{"formula": "V4ZnInN2", "sg": "P-6m2", "xc": "DFT-HSE06", "ΔEf [eV/atom]": -0.66}